{"formula": "V₇Mo₂", "sg": "No. 12", "case": "(100) slab, 9.0 Å slab", "xc": "AM05", "remark": "doubtful: it includes the strain energy of another functional's geometry", "γ_surf [J/m^2]": 3.3}